DFT results

Formula, Space group, Case, Functional, Net spin moment of the cell [μB], Largest spin moment on one atom [μB]
Ba2SrSeO6, Fm-3m, "As substituting for O, 1 in 24", r²SCAN, 1, 0.318
CsBiO2, C2/c, "lead on the bismuth site, 1 in 8", r²SCAN, 1, 0.181
CaSc2MoO6, R3, "neutral calcium on the scandium site (site 1 of 2), 40-atom cell", GGA-PBEsol, 7, 1.031
CdIn2GeN4, I-42m, "neutral germanium vacancy, 32-atom cell", r²SCAN, 4, 0.617